First-principles data

crystal, symmetry, functional, electronic density of states near the Fermi level (within about 0.2 eV) [states/eV per atom], mean Fermi velocity ⟨v_F⟩ [10⁵ m/s]
PtPb, P63/mmc, r²SCAN, 0.471, 8.259